Calculations on Si hopping along Si⁰-Si²⁺-O at a Si(001)/SiO2 interface, model A (entry 47: Si-Si 2.36 Å, Si-O-Si 147°) with HSE06 (CP2K, on a learned potential's structure) yield an energy change in the hop of -1.55 eV.
Calculations on a-Ni0.50Si0.50/Si interface model 4 with Sb_Si in plane 4 (site 3, 4 Si in the first shell) with HSE06 (VASP, unrelaxed) yield a segregation energy from the bulk of -0.78 eV and a shift of the electron barrier of -1.203 eV.
With HSE06 + spin-orbit coupling, we obtain for sample 3 of the a-Ti0.62(Si,Ge)0.38/Si0.5Ge0.5 contact stack with As-for-Si substitution at film site 1 (next to 4 Ti and 3 Ge) a segregation energy from the bulk of -1.31 eV and a shift of the electron barrier of -0.075 eV.
Calculations on a (10-14) grain boundary in ruthenium with oxygen occupying interstice 1 and replacing the host atom at the compressed site with r2SCAN yield an excess volume of 0.730 Å and a specific resistance of 0.894 fΩ m².
With LDA (CP2K, unrelaxed, basis: double-ζ polarised, grid ry: 600, mesh ang: 28, reach ang: 12, transmission mesh ang: 130), we obtain for a coincidence site lattice grain boundary in copper (Σ = 17, (410) boundary plane) a specific resistance of 0.125 fΩ m².
Calculations on the P-doped W Σ3(112) GB (substitution at the open site) with r2SCAN yield a segregation energy per defect of -1.04 eV, a boundary energy of -0.52 J/m², an excess volume of 1.02 Å and a specific resistance of 1.651 fΩ m².
Calculations on Bi migration along Si³⁺–O–Si⁴⁺ in model C of the Si(110)/SiO2 interface (across site 5, Si–O–Si bond angle 132°) with r2SCAN (CP2K, relaxed, force limit: 0.015) yield an energy change in the hop of 0.05 eV.
With LDA (CP2K, unrelaxed, basis: double-ζ polarised, grid ry: 600, mesh ang: 24, reach ang: 12, transmission mesh ang: 130), we obtain for the Σ9(221) interface in a bicrystal of molybdenum a specific resistance of 0.89 fΩ m².
Calculations on the P-doped Ir Σ3(112) grain boundary (interstitial site 2) with LDA (SIESTA, on a learned potential's structure, single-ζ) yield a specific resistance of 0.608 fΩ m².
Calculations on atomic oxygen on the Zr(0001) surface with PET-MAD (a learned potential) yield a O adsorption energy at 1/4 ML of -7.13 eV, a O adsorption energy from 1/4 to 1/2 ML of -6.78 eV, a O adsorption energy from 1/2 to 1 ML of -6.63 eV and a upright O vibration at 1/4 ML of 453 cm⁻¹.
Calculations on the Ga-on-Si substitution with 2 Ti and 4 Si neighbours in the film of the a-Ti0.50Si0.50-on-Si contact (site 1, sample 6) with r2SCAN (our DFT code, on VASP's structure) yield a segregation energy from the bulk of -0.87 eV and a shift of the electron barrier of 0.071 eV.
Calculations on the Se diffusion hop along Si⁴⁺–O–Si⁴⁺ in a-SiO2 (model F, site 16, ∠Si–O–Si = 126°) with HSE06 (VASP, on relaxed structures, arrangements: 3, test path: True) yield a migration barrier of 0.0900 eV.
Calculations on the pathway for SiHCl insertion into the FH2Si-NH2 bond with CCSD(T) at the basis limit yield an insertion barrier of -24.42 kJ/mol and a reaction energy of -162.04 kJ/mol.
With r2SCAN (VASP, relaxed, arrangements: 3, force limit: 0.015), we obtain for interfacial boron migration via the Si⁰-Si²⁺-O route in Si(001)/SiO2 (structural model A, entry 34, d_Si-Si = 2.38 Å, θ_Si-O-Si = 142°) an energy change in the hop of -0.400 eV.
Calculations on the Cu Σ5(210) GB with interstitial S (site 1) in a 2× supercell with PET-MAD (a learned potential) yield a segregation energy per defect of -0.8 eV and an excess volume of 0.784 Å.
With r2SCAN (our DFT code, on a learned potential's structure, mesh ang: 24, spin orbit: True), we obtain for the Σ19(331) GB of Ir decorated with O in interstice 1 a segregation energy per defect of -1.68 eV and a boundary energy of -0.21 J/m².